Simulation summary

| Compound | Space group | Functional | Result |
|---|---|---|---|
| YCr₂SiC | Cmcm, no. 63 | r2SCAN+SOC | magnetic anisotropy constant K 0.35 MJ/m³; MAE 0.081 meV per magnetic atom |
| Ti₄CoRh | P4/mmm, no. 123 | r2SCAN+SOC | magnetic anisotropy constant K -0.054 MJ/m³; MAE -0.030 meV per magnetic atom |
| MnCo₄Ni₈ | C2/m, no. 12 | r2SCAN+SOC | magnetic anisotropy constant K 0.46 MJ/m³; MAE 0.031 meV per magnetic atom; magnetic anisotropy field H_K 0.84 T; κ (magnetic hardness) 0.56; theoretical (BH)_max 369 kJ/m³ |
| YFe₃ | R-3m, no. 166 | r2SCAN+SOC | magnetic anisotropy constant K -0.43 MJ/m³; MAE -0.057 meV per magnetic atom |
| Nb₂Co₁₂P₇ | P-6, no. 174 | r2SCAN+SOC | magnetic anisotropy constant K 0.30 MJ/m³; MAE 0.036 meV per magnetic atom; magnetic anisotropy field H_K 1.5 T; κ (magnetic hardness) 1.26; theoretical (BH)_max 47 kJ/m³ |
| SrEuGe₂N₄ | I-4, no. 82 | r2SCAN+SOC | magnetic anisotropy constant K -0.23 MJ/m³; MAE -0.16 meV per magnetic atom |
| MnTe₂ (manganese ditelluride) | Pnnm, no. 58 | r2SCAN+SOC | magnetic anisotropy constant K 0.053 MJ/m³; MAE 0.028 meV per magnetic atom |
| V5RhIr4 | P4/mmm | r2SCAN+SOC | magnetic anisotropy constant K 0.39 MJ/m³; MAE 0.11 meV per magnetic atom; magnetic anisotropy field H_K 4.1 T; κ (magnetic hardness) 2.94; theoretical (BH)_max 11 kJ/m³ |
| Y₂MnTe₄ | Fd-3m, no. 227 | r2SCAN+SOC | magnetic anisotropy constant K 0.0042 MJ/m³; MAE 0.0062 meV per magnetic atom |
| Mg2MnGa3 | Cmcm | r2SCAN+SOC | magnetic anisotropy constant K 0.038 MJ/m³; MAE 0.024 meV per magnetic atom |
| Zr₂FeRh | P4/mmm, no. 123 | r2SCAN+SOC | magnetic anisotropy constant K -0.086 MJ/m³; MAE -0.037 meV per magnetic atom |
| Ni₈CuB₂ | C2/m, no. 12 | r2SCAN+SOC | magnetic anisotropy constant K 0.12 MJ/m³; MAE 0.010 meV per magnetic atom; total spin magnetisation (μ₀M_spin) 0.10 T |